| crystal | space group | system | method | remark | result | observed |
|---|---|---|---|---|---|---|
| Cd3ZnTe2Se2 | Cmm2 | - | RPBE | doubtful: it includes the strain energy of another functional's geometry | ΔHf -0.55 eV per atom | - |
| thortveitite-type Cd2V2O7 | - | P substitutional on O (site 1 of 3), 1 of 21 replaced | DFT (PBE) | - | ΔE_sub 5.96 eV | - |
| alpha-Rh2O3 | - | (0001) facet, film 6.9 angstroms in thickness | DFT (PBE) | - | computed lowest direct bandgap 0.366 eV | bulk Rh2O3 (III, Pbca): band gap = 1.2 eV |
| Ca2N | No. 166 | (11-20) facet, film 10.7 angstroms in thickness | DFT (PBEsol) | - | surface energy σ 0.88 J/m^2 | - |
| ordered SnS1.25Te0.75 | No. 8 | neutral S-site vacancy (site 2 of 4), calculated in a cell of 24 atoms | DFT (PBEsol) | - | density of states N(E) averaged over approximately EF ± 0.4 eV 0.284 states/eV per atom | - |
| Ta3NbS7Se | P3m1 | neutral S vacancy (site 7 of 7), 36-atom cell | optB86b-vdW | doubtful | density of states N(E) averaged over approximately EF ± 0.4 eV 0.595 states/eV per atom | - |
| BiSbSTe2 | - | neutral Sb on the Te site (next to 2 Bi and 1 Sb) in a sheet, calculated in a cell of 20 atoms | optB88-vdW | doubtful | work function 5.41 eV | - |
| Rb3Bi | No. 194 | - | DFT (PBE) | - | mean atomic volume 53.6 Å^3/atom | - |
| CaCl2 | Fm-3m | (110) surface, 9.4 Å film | revPBE | doubtful: it includes the strain energy of another functional's geometry | surface energy σ 0.10 J/m^2 | - |
| ordered InTe0.5Se0.5 | No. 160 | - | r2SCAN+D4 | - | computed energy band gap 0.61 eV | - |
| InGa2AlP4 | No. 8 | (010) facet, film 7.8 angstroms in thickness | r2SCAN meta-GGA | - | surface energy σ 0.75 J/m^2 | - |
| rhombohedral BN | - | sheet, 1 ML | r2SCAN+rVV10 | doubtful: it includes the strain energy of another functional's geometry | ΔHf -1.39 eV per atom | - |
| InAl5As6 | No. 8 | Zn substitutional on Al (site 1 of 5), dopant: Zn, 10% | DFT-LDA | - | computed max. energy gap near EF 1.295 eV; computed ε(lowest unoccupied) − ε(highest occupied) 0.000 eV | - |
| Zr2CSn MAX phase | - | (11-20) facet, film 5.0 angstroms in thickness | DFT (PBE) | doubtful: it includes the strain energy of another functional's geometry | surface energy σ 1.89 J/m^2 | - |
| HfTi2VO8 | No. 65 | - | r2SCAN meta-GGA | doubtful | DOS spin polarization near EF 99.67 % | - |
| HfZrSn4S8Se4 | P1 | neutral Se vacancy (site 2 of 4), 36-atom cell | r2SCAN+D3(BJ) | doubtful: the moment doesn't fit the electron count, so bands are partly filled on this k-mesh | total spin moment per cell 1.817 Bohr magnetons; highest spin moment of any atom 0.241 Bohr magnetons | - |
| ordered Zr0.5Ti0.5O2 | No. 119 | - | DFT (PBE) | - | mean atomic volume 13.1 Å^3/atom | - |
| BaCoO2 | No. 152 | - | DFT-LDA | - | ΔHf -1.91 eV per atom | - |
| BiSbTe3 | - | neutral Te-on-Bi antisite in a sheet, 20-atom cell | DFT (PBEsol) | - | z_max − z_min of the atomic positions 7.549 Å; mean radial displacement of the defect's first coordination shell (positive outward) 0.026 Å; max. displacement of host atoms 0.454 Å | - |
| AgNiSn2 | No. 164 | (10-10) facet, film 3.6 angstroms in thickness | WC | doubtful: the k-mesh, or the interpolation on it, may be too coarse | density of states N(E) averaged over approximately EF ± 0.2 eV 0.669 states/eV per atom | - |
| ordered Ge0.5Si0.5O2 | No. 4 | - | DFT (PBEsol) | - | lattice constant a 4.986 Å; unit cell dimension b 8.445 Å; lattice parameter c 5.105 Å; ρ 2.915 g/cm^3; average nearest-neighbor distance 1.639 Å; conventional unit-cell parameter β 119.2 degrees | - |
| K8ZnHgP2As2 | Pm | - | DFT (PBEsol) | - | energy relative to the composition-weighted average of K4HgPAs and K4ZnPAs in their R3m forms 1.226 meV/atom | - |
| V2AlC MAX phase | - | (10-10) facet, film 7.6 angstroms in thickness | DFT (PBE) | - | density of states N(E) averaged over approximately EF ± 0.2 eV 0.925 states/eV per atom | - |
| SnIn | No. 12 | (010) facet, film 8.4 angstroms in thickness | DFT (PBEsol) | - | density of states N(E) averaged over approximately EF ± 0.2 eV 0.585 states/eV per atom | - |
| Rb4GeS4 | No. 215 | neutral S-site vacancy, 36-atom supercell, elemental reference states | DFT (PBEsol) | - | E_f 1.83 eV | - |
| NiAs-type MoN | - | (10-10) facet, film 5.0 angstroms in thickness | DFT-LDA | - | surface energy σ 1.32 J/m^2 | - |
| CoFe | Pm-3m | (110) surface, 7.7 Å film | DFT (PBE) | doubtful: it includes the strain energy of another functional's geometry | surface energy σ 1.70 J/m^2 | - |
| BeTe | No. 216 | - | PBE+D3(BJ)+SOC | - | mean atomic volume 22.1 Å^3/atom | - |
| Fe2ZnHgSb4 | No. 164 | neutral Zn on the Sb site (site 3 of 4), calculated in a cell of 48 atoms | DFT (PBEsol) | - | density of states N(E) averaged over approximately EF ± 0.4 eV 0.808 states/eV per atom; DOS spin polarization near EF -45.13 %; total spin moment per cell 14.2 Bohr magnetons; highest spin moment of any atom 1.298 Bohr magnetons | - |
| TaMoN2 | No. 194 | - | rev-vdW-DF2 | - | density of states N(E) averaged over approximately EF ± 0.2 eV 0.272 states/eV per atom | - |
| ScNbC2 | No. 166 | (11-20) facet, film 8.0 angstroms in thickness | rev-vdW-DF2 | doubtful: it includes the strain energy of another functional's geometry | surface energy σ 3.29 J/m^2 | - |
| Mg3Zn4O7 | R3m | neutral Zn vacancy (site 1 of 4), 42-atom cell, from the pure elements | r2SCAN+D4 | doubtful: it includes the strain energy of another functional's geometry | E_f 6.31 eV | - |